Calculations on an isolated neutral N–Y atom pair (lowest electronic state found, relative to the separate atoms) with scalar-relativistic Hartree-Fock (remark: not checked against measurements) yield an interaction potential at an internuclear distance of 1 Å of 41.47 eV, an interaction potential at an internuclear distance of 1.1 Å of 24.02 eV, an interaction potential at an internuclear distance of 1.2 Å of 13.65 eV, an interaction potential at an internuclear distance of 1.3 Å of 7.514 eV, an interaction potential at an internuclear distance of 1.4 Å of 3.899 eV and an interaction potential at an internuclear distance of 1.5 Å of 1.808 eV.
Calculations on the reaction TiCl4 → TiCl3* + Cl* at a full inhibitor layer of butanethiol (bound by BuSH → C4H9S* + ½ H2; 5.6 per nm²) on clean TiN(100) (1.78 nm² cell, gas at 10 Pa) with transition-state theory on r2SCAN+rVV10 (remark: not checked against measurements; from a constrained structure, not a true saddle; other bonds change too; the inhibitors move aside, over an unknown barrier; the product can fall back, so it assumes a further step that takes 1 s; the reference layer relaxed to a lower form; the top may be a constrained point on the way into the layer; with estimated vibrations) yield a log10 of the site-normalized net reaction rate in s⁻¹ at 150 °C, with competing channels neglected of -28.6, a log10 of the site-normalized net reaction rate in s⁻¹ at 250 °C, with competing channels neglected of -23.2 and a log10 of the site-normalized net reaction rate in s⁻¹ at 350 °C, with competing channels neglected of -20.8.
With r²SCAN, we obtain for an O atom (bonded to 1 Ga and 2 Zn; to 2 Ga and 1 Zn without the defect; 1.66 Å from the defect) at an O vacancy (charge +2; the missing O was bonded to 1 Ga and 2 Zn; nearest metals Ga at 1.8 Å, Zn at 2.1 Å, Zn at 2.2 Å, Ga at 3.2 Å and Zn at 3.5 Å) in amorphous gallium-zinc oxide (1:1 Ga:Zn) (remark: not checked against measurements; a learned potential made the glass; without the cell's charged background, about 0.2 eV higher per unit of positive charge; with the core hole its sign may differ) an O 1s binding energy shift without final-state effects, relative to the O average in the defect-free film of 0.20 eV and an initial-state O 1s core-level binding energy shift relative to the same atom in the defect-free structure of -0.26 eV.
With r²SCAN, we obtain for a Ga atom (bonded to 5 O; 3.67 Å from the defect) at an O vacancy holding two H (charge 0; as two H on metals; the missing O was bonded to 3 In and 1 Ga; nearest metals Ga at 1.9 Å, In at 2.2 Å, In at 2.3 Å, In at 2.5 Å and In at 3.4 Å) in amorphous indium-gallium oxide (2:1 In:Ga) (remark: such values missed their lab check; a learned potential made the glass) a ⁷¹Ga quadrupolar coupling constant C_Q of 23.6 MHz and an asymmetry parameter η of the electric field gradient tensor of 0.50.
Calculations on a layer of adsorbed cyclopentadienyl (Cp) on the Si-terminated (110) surface of Mo3Si (1.35 nm² cell) with optB88-vdW//rev-vdW-DF2 (remark: not checked against measurements) yield an E_form per adsorbate (mean, 0.7 nm⁻², reference states CH4(g), H2(g)) of 5.13 eV, an E_form per adsorbate (mean, 1.5 nm⁻², reference states CH4(g), H2(g)) of 5.14 eV, an E_form per adsorbate (mean, 2.2 nm⁻², reference states CH4(g), H2(g)) of 5.18 eV, an E_form per adsorbate (mean, 3.0 nm⁻², reference states CH4(g), H2(g)) of 5.15 eV, an E_form per adsorbate (mean, 3.7 nm⁻², reference states CH4(g), H2(g)) of 5.46 eV and an E_form per adsorbate (mean, 4.4 nm⁻², reference states CH4(g), H2(g)) of 5.65 eV.
Calculations on an O atom (bonded to 3 Hf at 2.02 to 2.11 Å; 2.3 Å from the defect's centre; 1.2 Å into the amorphous HfO2 from the interface) at interstitial H (charge -1; 3.0 Å into the amorphous HfO2 from the interface) in a stack of bilayer of a-HfO2 on top of a-SiO2 with PBEsol ΔSCF on HSE06 geometries (remark: atoms' shifts narrowly missed their lab check; one small model of the interface) yield an O 1s chemical shift relative to the same atom in the absence of the defect of -0.54 eV, an O 1s ΔBE, initial-state part (with defect minus without, same atom) of -0.47 eV and a screening part of the defect-induced O 1s core-level shift (same atom, with vs. without the defect) of -0.07 eV.
With ωB97M-V//r2SCAN+rVV10, we obtain for the etch step (*O)2SiF2 + HF(g) + H2O(g) → (*O)SiF3 + *OH + H2O(g) (HF breaking the Si-O back bond, with H2O as the proton's relay) on hydroxylated α-quartz SiO2(0001) surface with a geminal silanol density of 9.7 OH/nm² (1.44 nm² cell) (remark: not checked against measurements; a better way to the gas may need less) a desorption energy of the volatile product of 0.56 eV.
Calculations on gaseous Ru(cod)(CO)3 (cod: 1,5-cyclooctadiene) with PBE0-D3(BJ) yield a static dipole moment of 3.56 D, a highest occupied molecular orbital energy of -5.94 eV, a calculated E_LUMO − E_HOMO of 5.27 eV, a ZPE of 548.2 kJ mol⁻¹ and a standard molar entropy S°_m(298 K) of 506 J/(mol K).
With LDA on r2SCAN+rVV10 geometries, we obtain for an m-ZrO2 (010) slab in vacuum (P21/c, 6 cation layers) (with 2 × (O replaced by 2 F) on each face per 27 Å² cell) (remark: not checked against measurements) an E_surf (mean of both faces, relative to the crystal and free HF and H2O at 0 K) of -1.14 J m⁻², an E_form referenced to monoclinic P21/c bulk and free molecular HF and H2O at 0 K of -318.1 meV per cation, a substitution energy per O replaced with 2 F, relative to the clean slab, with HF as reactant and H2O as by-product (negative if exothermic) of -2.276 eV and a vacuum-level difference ΔE_vac between the two sides (absolute value) of 0.00 eV.
With HSE, we obtain for B on C's site next to B on Si's site in 4H-SiC (space group P63mc) (4H polytype, charge -1, spin 1/2, on the hexagonal site of Si and the quasi-cubic site of C, about Cs symmetry, nucleus: C with 1 B at 1.70 Å and 3 Si at 1.90 to 1.91 Å, 2.92 Å from the atom with the most spin, mean of 2 alike) a smallest-magnitude principal value of the ¹³C hyperfine tensor of 8.01 MHz, a ¹³C hyperfine tensor eigenvalue with the second-largest absolute value of 8.70 MHz, a largest-magnitude principal value of the ¹³C hyperfine tensor of 24.6 MHz and a core polarisation term of the ¹³C isotropic HFCC of -5.24 MHz.
Calculations on the gas-phase dissociation SiPhCl3 → SiPhCl2 + Cl with r2SCAN-D4//ωB97X-D3(BJ) (remark: not checked against measurements) yield a bond dissociation energy (BDE) at 0 K of 4.60 eV.
With RPBE//rev-vdW-DF2, we obtain for the reaction Mo((CH3)3CN)(N(CH3)2)2* → Mo((CH3)3CN)(N(CH3)2)* + N(CH3)2* on Si-terminated hexagonal MoSi2(10-11) (remark: only an estimate, as no saddle converged) an activation energy (Ea) relative to the adsorbed reactant state of 0.19 eV.
Calculations on gaseous BeS (name: beryllium monosulfide) with ωB97X-D3(BJ) yield a Hirshfeld partial charge on beryllium of 0.46 e and a Hirshfeld partial charge on sulfur of -0.46 e.
Calculations on gaseous Fe(C4H6)(CO)2 (name: (butadiene)dicarbonyliron) with ωB97M-V//ωB97X-D3(BJ) (remark: a ground state's spin is unsure) yield an electronic energy difference (singlet minus triplet) of 0.12 eV.
Calculations on the gas-phase silylation Ir(EtCp)(cod) + SiH4 → Ir(SiH3)(cod) + EtCpH (EtCpH: 1-ethylcyclopentadiene, cod: 1,5-cyclooctadiene) with ωB97M-V//ωB97X-D3(BJ) (remark: not checked against measurements) yield a relative enthalpy ΔH of the singlet TS in step 2 of 2 at 298 K (separated reactants as zero) of 121.1 kJ mol⁻¹.
With r²SCAN, we obtain for diffusion of interstitial H in zinc-blende GaAs (space group F-43m, No. 216) (path: the lowest for long-range travel, charge +1) a migration barrier of 0.67 eV.
Calculations on the breakup of surface-bound SiHCl2 into an adsorbed SiCl2 fragment and one hydrogen adatom on the scandium/silicon-terminated (010) face of ScSi (c the shortest axis, b the longest) with harmonic transition-state theory on RPBE//rev-vdW-DF2 (remark: the path may rise further; only an estimate, as no saddle converged; a reactant or product has no intact minimum; further bonds break past the saddle) yield a common logarithm of the rate constant of the back reaction in s⁻¹ per site, at 300 °C and unit coverages of 7.9.
With r²SCAN, we obtain for an H atom (neighbours Ga at 1.61 Å (which has 3 O), Ga at 1.75 Å (4 O); nearest O at 2.67 and 2.72 Å) at an O vacancy holding one H (charge +1; as H on metal; the missing O was bonded to 1 In and 2 Ga; nearest metals Ga at 1.8 Å, Ga at 2.0 Å, In at 2.5 Å, In at 3.2 Å and Zn at 3.2 Å) in melt-quenched amorphous InGaZnO4 (quench rate 270 K/ps) (remark: such values missed their lab check, which had only other elements; a learned potential made the glass; includes a lasting rearrangement of the glass) a NQCC C_Q for ²H of 0.087 MHz and an asymmetry parameter η of the electric field gradient tensor of 0.30.
Calculations on an N atom (bonded to 4 Ga at 1.93 to 1.95 Å; 6.2 Å into the GaN from the interface at the N face (000-1) of GaN) in a stack of GaN(0001) with an overlayer of HfO2 with r2SCAN ΔSCF on HSE06 geometries (remark: atoms' shifts narrowly missed their lab check; one small model of the interface) yield a N 1s core-level shift with respect to the mean binding energy in the GaN interior of -0.01 eV.
Calculations on oxygen interstitial defect in a-Ga-Zn-O, Ga/Zn = 1/5 (at a site where it rests at charge 0 as a peroxide ion, with O bonded to Zn at 2.01 Å, Zn at 2.05 Å, Zn at 2.08 Å, and O bonded to Zn at 2.00 Å, Zn at 2.14 Å) with HSE (remark: a learned potential made the glass; not checked against measurements, and a related check on crystals missed; a single hole may be bound too weakly; one site in one model; a lower form of another sort isn't counted) yield a (0/1−) charge transition level below the CBM of 0.48 eV and a (0/1−) charge transition level above the VBM of 2.09 eV.
Calculations on gaseous As(OMe) (name: methoxoarsenic) with ωB97M-V without VV10//ωB97X-D3(BJ) (remark: not checked against measurements) yield a static isotropic electronic polarizability α_iso of 7.48 Å3.
With ωB97X-D3(BJ), we obtain for the transition state of the gas-phase reaction Hf(CH3O)(MeCp)2(CH3) + B(OH)(OSiH3)2 → Hf(OB(OSiH3)2)(MeCp)2(CH3) + CH3OH (singlet path; second reactant: a molecular model of boron's hydroxyl; surface modeled: silica) a length of the forming H–O bond of 1.28 Å and a MBO of the forming H–O bond of 0.34.
With rev-vdW-DF2, we obtain for the reaction HCOOH* → CHOH* + O* on Ir(211) (remark: this method missed its lab check) an activation energy (Ea) relative to the adsorbed reactant state of 0.64 eV and a transition-state energy referenced to the vapour-phase reactant of -0.47 eV.
With r²SCAN, we obtain for a Ga atom (neighbours O at 1.86, 1.87, 1.95 and 2.17 Å; H at 1.57 Å; nearest metal Ga at 2.85 Å; 1.58 Å from the defect) at interstitial H (charge -1; as H on metal; nearest metals Ga at 1.6 Å, Ga at 2.8 Å, Ga at 2.9 Å, Ga at 3.0 Å and Ga at 3.2 Å) in glassy Ga2O3 (remark: such values missed their lab check; a learned potential made the glass; usually not the lowest form at this charge) a ⁷¹Ga quadrupolar coupling constant C_Q of -20.7 MHz and an asymmetry parameter η of the electric field gradient tensor of 0.83.